Simulation summary

vdW-DF3-opt1 predicts that substitutional Ru (site 2 of 2) in 4H-germanium (substituted fraction x = 1/32) has a calculated energy separation between the highest filled and lowest empty states of 0.000 eV.
HSE06 predicts that Ga6Ge5 in R-3c has a calculated energy separation between the highest filled and lowest empty states of 0.131 eV.
r²SCAN predicts that neutral Ag on the Pd site (13-fold site) in Pd6Ag2Ge in P-62m (cell size N_atoms = 27) has a density of states within about 0.4 eV of the Fermi energy of 0.409 states/eV per atom.
PBEsol predicts that Rb2ScAgF6 in R-3 has a cell volume per atom of 16.9 Å^3/atom.
r2SCAN+rVV10 predicts that the neutral O vacancy in H4FeO2Br2 in C2/m (cell size N_atoms = 36) has a calculated widest band gap in the vicinity of the Fermi level of 0.842 eV and a calculated energy separation between the highest filled and lowest empty states of 0.842 eV.
r²SCAN predicts that Te-site P in Zr7Te in Fm-3m (substituted fraction x = 1/4) has a substitution energy of 0.22 eV.
r²SCAN gives Zn-site Hg (next to 4 S) in Zn4S3Te in P-4m2 (substituted fraction x = 1/16) a cell length a of 3.981 Å, a c lattice constant of 11.11 Å, a mean dopant–neighbour distance over the 4 closest atoms of 2.544 Å and a ΔV_atom/V_atom of 1.739 %.
optPBE-vdW predicts that TaMo11Ir4 in P1 (intermediate pair) has a density of states within about 0.4 eV of the Fermi energy of 1.034 states/eV per atom.
PBEsol gives Zr4BTe4 in C2/m a θD from elastic constants of 304.5 K.
vdW-DF-C09 predicts that the (10-10) surface of IrCo2NiGa4 in R-3m (3.6 Å film) has a net magnetic moment μ of 0.28 μ_B/atom.
HSE06 predicts that CsRbCd2P2 in P-3m1 has a calculated lowest direct bandgap of 0.920 eV and a hole effective mass (harmonic mean over directions) of 0.161 m₀.
HSE06 gives ferrous sulphate(100) in Pmn21 (film thickness 11.9 Å) (remark: not the ground state) a net magnetic moment μ of 0.67 μ_B/atom.
r²SCAN gives Nb18AlB35 in R3m a density of states within about 0.4 eV of the Fermi energy of 0.331 states/eV per atom.
r²SCAN predicts that Sb-site Bi in Zr6PtSb2 in P31m (substituted fraction x = 1/12) has a substitution energy of 0.96 eV.
r²SCAN predicts that Sb-site Si (next to 3 Al and 1 Ga) in Ga5Al3Sb8 in Cmm2 (substituted fraction x = 1/16) has a substitution energy of 1.14 eV.
PBEsol gives Ag7Al in I4/mmm a lowest optical phonon frequency at Γ (imaginary shown as negative) of 79.26 1/cm.